am-Ga₂O₃, Ga atom (neighbours O at 1.84, 1.86, 1.89 and 1.90 Å; nearest metal Ga at 3.18 Å), defect-free, quenched sample 3 by r²SCAN ΔSCF (remark: not checked against measurements; a learned potential made the glass) => Ga 2p binding energy relative to the average for gallium in the defect-free film 0.03 eV
amorphous SiO₂ film on a β-Ga₂O₃(001) substrate, Ga atom (bonded to 6 O at 1.91 to 2.23 Å; 3.9 Å into the β-Ga2O3 from the interface) in a stack by PBEsol ΔSCF on HSE06 geometries (remark: atoms' shifts narrowly missed their lab check; one small model of the interface) => Ga 2p core-level shift relative to the mean binding energy inside the β-Ga₂O₃ -0.06 eV, initial-state part of the Ga 2p shift (relative to the mean line inside the β-Ga2O3) -0.18 eV, final-state (screening) part of the Ga 2p shift (relative to the mean line inside the β-Ga2O3) 0.12 eV